Computed values

r²SCAN run on RuSc6Ge2 (P-62m) finished: DOS at EF = 0.53 per eV per atom
r2SCAN+rVV10 run on InPd2Te3 (P-3m1) finished: DOS at EF = 0.39 per eV per atom